DFT results

Within LDA+U, CdMnFr2BrCl5 (Cm) (remark: doubtful: it includes the strain energy of another functional's geometry) is found to have an energy of mixing from Fr2Mn2BrCl5 and Fr2Cd2BrCl5 in the Amm2 structure of 0.847 meV/atom.